Computed values

Q: What does r2SCAN+rVV10 give for rhombohedral Y8Bi3Te4Se in R-3m, rhombohedral?
A: The nearest-neighbour bond length d(Y–Se) is 2.93 Å, the nearest-neighbour bond length d(Y–Bi) is 3.07 Å and the nearest-neighbour bond length d(Y–Te) is 3.08 Å.

Q: What does DFT (r2SCAN) give for rhombohedral YTi2Fe9 in R-3m, rhombohedral?
A: The smallest iron–iron separation d_min is 2.40 Å, the nearest-neighbour bond length d(Ti–Fe) is 2.81 Å and the nearest-neighbour bond length d(Y–Fe) is 2.85 Å.

Q: What does r2SCAN+rVV10 give for cubic CeTe in Pm-3m, cubic?
A: The nearest-neighbour bond length d(Ce–Te) is 3.37 Å.

Q: What does DFT (r2SCAN) give for rhombohedral Cs6RuF12 in R-3, rhombohedral?
A: The nearest-neighbour bond length d(Ru–F) is 1.87 Å and the nearest-neighbour bond length d(Cs–F) is 2.77 Å.

Q: What does r2SCAN+rVV10 give for C14H11O4Rb in C2/c?
A: The nearest-neighbour bond length d(H–C) is 1.08 Å, the nearest-neighbour bond length d(H–O) is 1.21 Å, the nearest-neighbour bond length d(C–O) is 1.24 Å, the smallest carbon–carbon separation d_min is 1.39 Å and the nearest-neighbour bond length d(Rb–O) is 2.79 Å.

Task: estimate the DFT (r2SCAN) result for orthorhombic AcMnO2S in Cmcm, orthorhombic.
Answer: nearest-neighbour bond length d(Mn–O) 1.89 Å, nearest-neighbour bond length d(Ac–O) 2.63 Å and nearest-neighbour bond length d(Mn–S) 2.72 Å

Task: estimate the DFT (r2SCAN) result for orthorhombic TaV2P in Cmcm, orthorhombic.
Answer: nearest-neighbour bond length d(V–P) 2.35 Å and nearest-neighbour bond length d(Ta–P) 2.57 Å

Q: What does DFT (r2SCAN) give for orthorhombic Fr3AuSi4 in Pmmn, orthorhombic?
A: The smallest silicon–silicon separation d_min is 2.40 Å, the nearest-neighbour bond length d(Au–Si) is 2.53 Å and the nearest-neighbour bond length d(Fr–Au) is 3.71 Å.

Task: estimate the DFT (r2SCAN) result for trigonal Fr3LaSb2O6 in P-3m1, trigonal.
Answer: nearest-neighbour bond length d(Sb–O) 1.95 Å, nearest-neighbour bond length d(La–O) 2.44 Å and nearest-neighbour bond length d(Fr–O) 3.24 Å

Q: What does DFT (r2SCAN) give for Ni13Pt2 in P-1?
A: The smallest nickel–nickel separation d_min is 2.42 Å and the nearest-neighbour bond length d(Ni–Pt) is 2.48 Å.

Task: estimate the r2SCAN+rVV10 result for monoclinic CeScI4 in P2/m, monoclinic.
Answer: nearest-neighbour bond length d(Sc–I) 2.97 Å and nearest-neighbour bond length d(Ce–I) 3.18 Å

Task: estimate the DFT (r2SCAN) result for LaTiTeO6 in P312.
Answer: nearest-neighbour bond length d(Ti–O) 1.99 Å, nearest-neighbour bond length d(Te–O) 2.01 Å and nearest-neighbour bond length d(La–O) 2.46 Å

Task: estimate the DFT (r2SCAN) result for tetragonal FePd5Au4 in P4/mmm, tetragonal.
Answer: nearest-neighbour bond length d(Fe–Pd) 2.59 Å and nearest-neighbour bond length d(Pd–Au) 2.82 Å

Q: What does DFT (r2SCAN) give for ScCo2AlC in Cmcm?
A: The nearest-neighbour bond length d(Co–C) is 1.71 Å, the nearest-neighbour bond length d(Co–Al) is 2.34 Å and the nearest-neighbour bond length d(Sc–C) is 2.50 Å.

Task: estimate the DFT (r2SCAN) result for ThScCBi in P4/nmm.
Answer: nearest-neighbour bond length d(Th–C) 2.26 Å, nearest-neighbour bond length d(Sc–C) 2.36 Å and nearest-neighbour bond length d(Th–Bi) 3.20 Å

Q: What does DFT (r2SCAN) give for tetragonal Fe6Co in I4/mmm, tetragonal?
A: The nearest-neighbour bond length d(Fe–Co) is 2.45 Å and the smallest iron–iron separation d_min is 2.47 Å.

Task: estimate the DFT (r2SCAN) result for CrPd2Pt in P4/mmm.
Answer: nearest-neighbour bond length d(Cr–Pd) 2.75 Å and nearest-neighbour bond length d(Pd–Pt) 2.75 Å

Q: What does DFT (r2SCAN) give for BaNiRhSn2 in I-4m2?
A: The nearest-neighbour bond length d(Ni–Sn) is 2.58 Å, the nearest-neighbour bond length d(Rh–Sn) is 2.58 Å and the nearest-neighbour bond length d(Ba–Sn) is 3.66 Å.

Q: What does r2SCAN+rVV10 give for monoclinic La4BiSb2P in P2/m, monoclinic?
A: The nearest-neighbour bond length d(La–P) is 3.13 Å, the nearest-neighbour bond length d(La–Sb) is 3.20 Å and the nearest-neighbour bond length d(La–Bi) is 3.24 Å.

Task: estimate the DFT (r2SCAN) result for monoclinic KCoRhSe3 in P2_1/m, monoclinic.
Answer: nearest-neighbour bond length d(Co–Se) 2.36 Å, nearest-neighbour bond length d(Rh–Se) 2.47 Å and nearest-neighbour bond length d(K–Se) 3.30 Å

Task: estimate the DFT (r2SCAN) result for monoclinic Sr2V2O4(SeO3)3 in P2_1/c, monoclinic.
Answer: nearest-neighbour bond length d(V–O) 1.60 Å, nearest-neighbour bond length d(Se–O) 1.67 Å and nearest-neighbour bond length d(Sr–O) 2.50 Å

Q: What does DFT (r2SCAN) give for cubic Ba2BiSbO6 in Pn-3, cubic?
A: The nearest-neighbour bond length d(Sb–O) is 2.00 Å, the nearest-neighbour bond length d(Bi–O) is 2.31 Å and the nearest-neighbour bond length d(Ba–O) is 2.86 Å.

Task: estimate the r2SCAN+rVV10 result for monoclinic ordered RbI0.2Cl0.8 in C2/m, monoclinic.
Answer: nearest-neighbour bond length d(Rb–Cl) 3.25 Å and nearest-neighbour bond length d(Rb–I) 3.51 Å

Task: estimate the DFT (r2SCAN) result for tetragonal RuRh6Zn in P4/mmm, tetragonal.
Answer: smallest rhodium–rhodium separation d_min 2.66 Å, nearest-neighbour bond length d(Ru–Rh) 2.66 Å and nearest-neighbour bond length d(Rh–Zn) 2.68 Å

Q: What does DFT (r2SCAN) give for trigonal SrMgPt2Ga2 in P-3m1, trigonal?
A: The nearest-neighbour bond length d(Pt–Ga) is 2.53 Å, the nearest-neighbour bond length d(Mg–Pt) is 2.86 Å and the nearest-neighbour bond length d(Sr–Ga) is 3.40 Å.

Q: What does r2SCAN+rVV10 give for monoclinic Rb2ZrBr8 in C2/m, monoclinic?
A: The smallest bromine–bromine separation d_min is 2.41 Å, the nearest-neighbour bond length d(Zr–Br) is 2.63 Å and the nearest-neighbour bond length d(Rb–Br) is 3.29 Å.

Task: estimate the DFT (r2SCAN) result for orthorhombic KMgAlF6 in Imma, orthorhombic.
Answer: nearest-neighbour bond length d(Al–F) 1.79 Å, nearest-neighbour bond length d(Mg–F) 1.95 Å and nearest-neighbour bond length d(K–F) 2.74 Å

Task: estimate the r2SCAN+U+rVV10 result for monoclinic CuN4H12I4 in C2/m, monoclinic.
Answer: nearest-neighbour bond length d(N–H) 1.02 Å, nearest-neighbour bond length d(Cu–N) 2.03 Å and nearest-neighbour bond length d(H–I) 2.75 Å

Q: What does DFT (r2SCAN) give for orthorhombic Cr3CoB3 in Cmcm, orthorhombic?
A: The smallest boron–boron separation d_min is 1.77 Å, the nearest-neighbour bond length d(Co–B) is 1.98 Å and the nearest-neighbour bond length d(Cr–B) is 2.15 Å.

Q: What does r2SCAN+rVV10 give for CsAsCl4 in P21?
A: The nearest-neighbour bond length d(As–Cl) is 2.20 Å and the nearest-neighbour bond length d(Cs–Cl) is 3.43 Å.

Task: estimate the DFT (r2SCAN) result for rhombohedral KNi2S3 in R-3m, rhombohedral.
Answer: nearest-neighbour bond length d(Ni–S) 2.19 Å and nearest-neighbour bond length d(K–S) 3.26 Å

Q: What does DFT (r2SCAN) give for Pt3Cu2In in Cmmm?
A: The nearest-neighbour bond length d(Pt–Cu) is 2.60 Å and the nearest-neighbour bond length d(Pt–In) is 2.72 Å.